chalcopyrite ZnGeAs2 / r²SCAN with spin-orbit coupling / overall share of the valence edge's spins on one axis in r2SCAN 50 % / spin splitting at the conduction edge in r2SCAN 0.000 meV / linear coefficient of the conduction edge's spin splitting in r2SCAN 0.03 eV Å / share of Rashba's pattern in the conduction edge's spins in r2SCAN 0.00 % / valley splitting of the valence edge in r2SCAN 0.000 meV